Calculated properties

1. amorphous InGaZnO4 of low density (5.53 g/cm³), O atom (neighbours In at 2.09 Å (which has 6 O), In at 2.09 Å (6 O), In at 2.16 Å (6 O)), defect-free, quenched sample 3, 1 eV broadening, energy scale calibrated to ZnO's measured peak: r2SCAN with a full core hole (remark: not checked against measurements; a learned potential made the glass) X-ray absorption cross-section σ at O K-edge peak 1 of 3 1.35 Mb, O K-edge XAS intensity at the top of peak 2 of 3 (as a cross section) 0.83 Mb, σ_abs at the 3rd of 3 O K-edge peaks 0.39 Mb